{"compound": "solid ZrF4", "space_group": "C2/c", "system": "etch reaction ZrF4(s) + 3 Htfac(g) → ZrF(tfac)3(g) + 3 HF(g) (tfac = trifluoroacetylacetonate)", "method": "rev-vdW-DF2//r²SCAN+rVV10", "remark": "only r2SCAN+rVV10 has a lab check's verdict", "overall energy of reaction per atom etched [eV]": 1.87}
{"compound": "reaction Hf(N(CH3)2)(NH2)(Cp)* → Hf(N(CH3)2)Cp(NH)* + H* on Hf/N-terminated HfN(100)", "method": "harmonic transition-state theory on rev-vdW-DF2", "remark": "this method missed its lab check on barriers; the barrier may be too low, as DFT didn't follow the whole path", "log10 k_fwd (s⁻¹) at 200 °C": 5.3, "log10 k_fwd (s⁻¹) at 300 °C": 6.6, "log10 k_fwd (s⁻¹) at 400 °C": 7.5, "log10 kb (s⁻¹ per site, unit coverages) at 300 °C": 0.4}
{"compound": "P21/c HfO2 with 3.12% of the cations replaced by Ca and 3.12% by W", "system": "stress-free, one quasi-random Hf30CaWO64 cell", "method": "HSE06 on r²SCAN+rVV10 geometries", "remark": "not checked against measurements", "total energy difference with respect to the polar Pca2_1 polymorph [meV per formula unit]": -61.9}
{"compound": "bare Ru(0001)", "system": "C atom (in C6H6N; bonded to H and 2 C, and to Ru of the surface; C-C 1.43 to 1.44 Å, C-surface Ru 2.49 Å; one of 2 alike) of the adsorbed product of the step aniline → NHPh* + H* (aniline dissociates at a bond to H), coverage 0.99 per nm²", "method": "PBEsol ΔSCF on r²SCAN+rVV10 geometries", "remark": "not checked against measurements; the product may have lower forms", "core-level C 1s binding-energy shift (relative to C bonded to H and 2 C in gaseous aniline, C-C 1.39 to 1.40 Å, after adding the adsorbate-free surface's work function) [eV]": -0.17}